First-principles data

compound	space group	case	functional	remark	result
monoclinic zirconia	P2_1/c	Nb–Cl defect pair (Nb_{Zr}–Cl_{O}), charge -2, on the O site with 3 Zr at 2.05 to 2.16 Å, atom: Cl with 3 Zr at 2.45 to 3.27 Å, 1 Nb at 2.46 Å and 8 O at 2.67 to 3.14 Å, part of the defect	HSE06 ΔSCF on r²SCAN geometries	such values missed their lab check, which had only other elements	ΔE_B(Cl 2p) relative to Cl_O (q = +1) -1.03 eV
4H-silicon carbide	P6_3mc	P–Cl defect pair (P_{C}–Cl_{C}), 4H polytype, charge 0, on the C site with 4 Si at 1.88 to 1.90 Å and the C site with 4 Si at 1.89 Å, atom: Cl with 4 Si at 2.18 to 2.70 Å, part of the defect	PBEsol ΔSCF on r²SCAN geometries	such values missed their lab check, which had only other elements	ΔE_B(Cl 2p) relative to Cl_C (q = +3) -2.07 eV